Crystal & Space group & Method & Formation energy [eV per atom] \\
\hline
BaCo$_{2}$Sb$_{2}$ & I4/mmm & PBEsol & -0.38 \\
Ga2AlB2As5 & R3m & HSE06 & -0.15 \\